Calculated properties

BiScO₃ [C2/c, No. 15]
functional: HSE06
net magnetization: 0.00 Bohr magnetons per atom